DFT results

transition-state theory on rev-vdW-DF2//r2SCAN+rVV10 predicts that MoCl5 adsorbed on bare Ru(0001) (1.01 nm² cell, gas at 10 Pa) (remark: this method missed its lab check on desorption) has a base-10 logarithm of the equilibrium fractional coverage of the intact adsorbate at 250 °C, without reactions of 0.0.
transition-state theory on rev-vdW-DF2//r2SCAN+rVV10 gives the reaction O-H* + Ru(EtCp)2 → O-Ru(EtCp)* + EtCpH (Ru(EtCp)2 = bis(ethylcyclopentadienyl)ruthenium) at a full inhibitor layer of butanethiol (bound by BuSH + OH* → C4H9S* + H2O; 5.2 per nm²) on amorphous InGaZnO₄ with 6.9 OH/nm² (10 Pa gas pressure, 1.16 nm² cell) (remark: not checked against measurements; from a constrained structure, not a true saddle; one patch of a glass that a learned potential made; the final products' energy is unknown; the slab has a lower form; with estimated vibrations) a log10 of the net turnover frequency in s⁻¹ at 150 °C, neglecting competing reactions of -65.4, a log10 of the net turnover frequency in s⁻¹ at 250 °C, neglecting competing reactions of -53.2 and a log10 of the net turnover frequency in s⁻¹ at 350 °C, neglecting competing reactions of -44.9.
r2SCAN+rVV10 predicts that HfCl4 adsorbed on a full inhibitor layer of butylphosphonic acid (bound by BuPO3H2 + OH* → PC4H10O3* + H2O; 3.4 per nm²), less one molecule per cell, on amorphous SiO2 with 4.1 OH per nm² (1.45 nm² cell) (remark: not checked against measurements; one patch of a glass that a learned potential made; the slab has a lower form) has an E_ads of the molecule (negative = bound) of -2.31 eV.
r2SCAN molecular dynamics predicts that one impact of a neutral 5 eV H atom on Si(100)-(2×1) surface with all dimers doubly occupied by Br (one per dimer atom) (incident along the normal, aimed at a point 0.1 Å from the highest Si atom, on a line that passes 0.77 Å from Br 2.1 Å above the top and 0.10 Å from Si at the top, slab at 0 K, depths below the host's highest atom, negative above it) (remark: the total energy wasn't well conserved; one trajectory, not a mean) has a substrate kinetic energy Ek at 0.3 fs of 0.00 eV, a substrate kinetic energy Ek at 2.3 fs of 0.00 eV, a substrate kinetic energy Ek at 4.4 fs of 0.00 eV, a substrate kinetic energy Ek at 6.4 fs of 0.00 eV, a substrate kinetic energy Ek at 8.9 fs of 0.07 eV and a substrate kinetic energy Ek at 11.1 fs of 0.14 eV.
PBEsol on HSE06 geometries gives the point defect Sn_{Si} in β-silicon nitride (space group P6₃/m) (charge -1, spin 1/2, about Cs symmetry, nucleus: N with 2 Si at 1.67 to 1.69 Å and 1 Sn at 2.05 Å, 2.05 Å from the atom with the most spin, mean of 2 alike) (remark: this charge is never the stable one) a ¹⁴N isotropic hyperfine coupling constant of 49.1 MHz, a ¹⁴N anisotropic hyperfine constant b (A∥ = a + 2b) of 5.31 MHz, a CQ(¹⁴N) of -1.78 MHz and an integrated spin magnetization in the atom's Voronoi volume of 0.121 electrons.
optB88-vdW//r2SCAN+rVV10 gives the reaction [C4H10O3P]H* + HfI4 → [C4H10O3P]HfI3* + HI at a full inhibitor layer of butylphosphonic acid (bound by BuPO3H2 + OH* → PC4H10O3* + H2O; 3.3 per nm²) on amorphous HfO2 with 6.7 OH per nm² (1.19 nm² cell) (remark: not checked against measurements; one patch of a glass that a learned potential made; the top may be a constrained point on the way into the layer) a saddle-point energy relative to the isolated reactants of -0.49 eV.
r2SCAN ΔSCF on r2SCAN+rVV10 geometries predicts that a surface Ru atom (bonded to 6 Al and 4 Ru, and to 2 Cl of the adsorbate; 0.2 Å above the adsorbate-free surface's top heavy atom) beside reacted NbCl5 (split into Cl3Nb (on Al and Ru) and 2 × Cl (on Al and Ru)) on RuAl(110) (clean surface) (1.00 nm⁻² coverage) (remark: its lab check passed, but had no case like this; other products may be lower) has a Ru 3d5/2 core-level shift with respect to the substrate line of 0.17 eV, a Ru 3d5/2 initial-state shift vs. the substrate line of 0.36 eV and a Ru 3d5/2 core-level shift from the substrate line (final-state part only) of -0.19 eV.
rev-vdW-DF2 predicts that *BH₂OH → *BHOH + *H over W(110) (remark: this method missed its lab check) has an energy barrier for the surface reaction from the adsorbed initial state of 0.34 eV and a TS energy vs. gas-phase reactant of -2.01 eV.
LAK ΔSCF on r2SCAN geometries predicts that an amorphous ternary oxide containing indium and gallium in a mole ratio of 1 to 5 (sample 2, generated by quenching, no defect introduced) (remark: such values missed their lab check; a learned potential made the glass) has a mean O 1s − In 3d core-level binding energy difference minus that of crystalline In₂O₃ of 0.30 eV and a shift in the mean binding-energy separation (O 1s minus Ga 2p) with respect to crystalline β-Ga₂O₃ of -0.15 eV.
r2SCAN predicts that the Σ3 (55-4)/(-1-18)[1-10] asymmetric tilt grain boundary in fcc Cu has a minimum Cu-Cu distance of 2.39 angstrom.
PBEsol ΔSCF on r2SCAN+rVV10 geometries gives an F atom (bonded to Ta; one of 3 alike) of intact adsorbed TaF5 on bare Rh(111) (coverage 1.01 per nm²) (remark: not checked against measurements) a F 1s XPS chemical shift from F in the 1.88 Å F–Ta bond of gas-phase TaF₅ (work function of the adsorbate-free surface added) of -2.94 eV.
rev-vdW-DF2//r2SCAN+rVV10 predicts that RuCp2 adsorbed on bare GaN(10-10) (adsorbed as the whole molecule, 1.01 per square nanometre) (remark: not checked against measurements; partly dissociated, with a bond stretched by over 18%) has an adsorption energy (negative if bound) of -1.60 eV.
HSE06 predicts that interstitial Cu in cubic Sc2O3 (space group Ia-3) (remark: a lower state may be missing; this method missed its lab check on levels) has a zero-phonon energy for electron capture at a centre of charge +2 of 3.82 eV, a structural relaxation energy after a defect of charge +2 captures an electron of 1.30 eV, an avg. phonon energy (e⁻ capture at q = +2) of 67 meV, a HR factor S, lower limit (e⁻ capture, charge state +2) of 19.4, a classical activation energy for non-radiative electron capture by a centre of charge +2 of 1.22 eV and an Eem (radiative e⁻ capture, initial charge +2) of 2.52 eV.
r2SCAN gives a self-supporting film (orientation (010), thickness 1.24 nm) of TiSi₂ (titanium disilicide) (space group Fddd) (slab of 18 atomic planes at 300 K, two silicon-terminated surfaces, each cut 0.72 Å above the next titanium plane, current flow parallel to [100], indexed with a shortest and c longest) (remark: not checked against measurements) a ballistic conductance per unit width G/W of 9.23 G₀/nm, a conductance per unit cross-section in the ballistic limit of 0.579 ×10¹⁵ S/m², a ballistic G/A as a fraction of the bulk value of 0.865 and a ratio of electrical conductivity to that of the bulk for a common constant relaxation time of 0.621.
r2SCAN+rVV10 predicts that a Si dangling bond (backed by two N and one O) near the interface of Si2N2O on Si(001) (3.4 Å into the amorphous Si2N2O from interface 2, total charge 0, reaction: Si-H + NH3 → Si-NH2 + H2) (remark: one path at one site in one model; the bonds that change differ from those named; not checked against measurements) has an IS energy vs. isolated neutral passivated site + NH₃(g) of 0.23 eV, a TS energy vs. isolated neutral passivated site + NH₃(g) of 2.56 eV and a final-state energy relative to the isolated neutral passivated site and gas-phase NH₃ of 1.61 eV.
transition-state theory on ωB97M-V//PBE0-D3(BJ) gives the gas-phase reaction SiH3(hmds) → SiH2 + SiMe3(NHSiMe3) (hmds: bis(trimethylsilyl)amido) (remark: not checked against measurements) a log10 of the HPL rate constant k∞ in s⁻¹ at 200 °C of -19.5, a log10 of the HPL rate constant k∞ in s⁻¹ at 300 °C of -13.8 and a log10 of the HPL rate constant k∞ in s⁻¹ at 400 °C of -9.7.
HSE06 (partly with r2SCAN force constants) + T-matrix and Boltzmann transport gives the point defect Cr_{B} in BN (boron nitride) (space group F-43m) (defect charge +1, spin moment 2 μB, concentration 1·10²⁰ cm⁻³, neglecting scattering by free electrons and holes) (remark: the same calculation in r2SCAN missed its lab check on dopants that give free carriers; the defect's scattering is probably a little low; leaves out scattering by the defect's spin or reorientation; from a small supercell, whose images affect the defect strongly) a reduction in lattice thermal conductivity at 300 K of 58 % and an increase in thermal resistivity at 300 K of 1.5 m K/kW.
PBEsol gives Mg at the Σ3 (111)[1-10] symmetric tilt grain boundary of bcc Mo (0.69 nm² per solute atom) (remark: the same calculation in r2SCAN missed its lab check) a segregation energy at the most stable site, relative to a substitutional site in bulk Mo (negative = favorable segregation) of -0.50 eV.
transition-state theory on r2SCAN-D4//PBE0-D3(BJ) predicts that the gas-phase reaction SbH2(NEt2) → SbH + HNEt2 (remark: not checked against measurements; the products need a change of spin) has a log10 of the HPL rate constant k∞ in s⁻¹ at 200 °C of -3.3, a log10 of the HPL rate constant k∞ in s⁻¹ at 300 °C of -0.4 and a log10 of the HPL rate constant k∞ in s⁻¹ at 400 °C of 1.7.
B2GP-PLYP-D3(BJ)//ωB97X-D3(BJ) gives the gas-phase bond fission of SiClBr₃ yielding SiBr₃ + Cl (remark: not checked against measurements) a dissociation energy at 0 K of 4.42 eV.
rev-vdW-DF2 gives Se-for-S substitution in a freestanding monolayer of GaS a favoured charge state q for EF in the middle of the gap of 0.00 e.
PBEsol ΔSCF on HSE06 geometries gives an Al atom (bonded to 5 O at 1.79 to 2.07 Å; 2.0 Å from the defect's centre; 1.8 Å into the amorphous Al2O3 from the interface) at an O vacancy with added 2 H (charge +4; 0.1 Å into the amorphous InGaZn4O7 from the interface) in a stack of amorphous Al₂O₃/amorphous InGaZn₄O₇ heterostructure (remark: atoms' shifts narrowly missed their lab check; one small model of the interface; includes a wider rearrangement of the stack; the passivant doesn't stay bonded at the defect; the frozen core made Al's shifts 12% off in test molecules) an Al 2p binding energy shift relative to the average inside the defect-free amorphous Al₂O₃ of 1.76 eV, an initial-state contribution to the Al 2p core-level shift relative to the mean line position inside defect-free amorphous Al₂O₃ of 1.95 eV and an Al 2p final-state shift, referenced to the mean peak position in the interior of the pristine amorphous Al₂O₃ of -0.19 eV.
harmonic transition-state theory on r2SCAN+rVV10//rev-vdW-DF2 predicts that the elementary step C₂H₅* → CH₃CH* + H* on the Si-terminated (011) surface of PtSi (axes b < a < c) (remark: the same calculation in rev-vdW-DF2 missed its lab check on barriers) has a log10 of the rate constant of the forward reaction in s⁻¹ at 200 °C of -6.3, a log10 of the rate constant of the forward reaction in s⁻¹ at 300 °C of -2.9, a log10 of the rate constant of the forward reaction in s⁻¹ at 400 °C of -0.6 and a common logarithm of the rate constant of the back reaction in s⁻¹ per site, at 300 °C and unit coverages of 3.1.
CCSD(T)//PBE0-D3(BJ) predicts that the gas-phase reaction InMe2(iBu) → InHMe2 + Me2C=CH2 (remark: not checked against measurements) has a HTS − H_reactants at 298 K, single step of 133.1 kJ mol⁻¹.